First-principles data

Formula & Symmetry & Functional & Remark & Result \\
\hline
ScKTe$_{2}$ & R$\bar{3}$m & DFT-HSE06 & - & theoretical minimum direct band gap 2.245 eV \\
Ni$_{2}$TaMg & P4/mmm & DFT-HSE06 & doubtful: it includes the strain energy of another functional's geometry & formation energy from the elements -0.18 eV per atom \\